First-principles data

crystal & space group & theory & average volume per atom [Å^3/atom] \\
\hline
AgAs2AuCs4 & C2/m & r²SCAN & 36.8 \\